When WCsSbO$_{6}$ (Ima2, no. 46) (temperature: 1200) is calculated with PET-MAD corrected by r2SCAN, by heating in classical dynamics, the temperature of its mean structure's first change of symmetry in dynamics under a potential corrected by DFT is 562 K.

When SrHfSiO5 (C2/c) (temperature: 1200) is calculated with PET-MAD corrected by r2SCAN, by heating in classical dynamics, the temperature of its mean structure's first change of symmetry in dynamics under a potential corrected by DFT is 112 K.

We ran PET-OMat corrected by r2SCAN, by heating in classical dynamics on LaPrN2 (P3m1) (temperature: 1200) and found that its temperature of its mean structure's first change of symmetry in dynamics under a potential corrected by DFT is 562 K.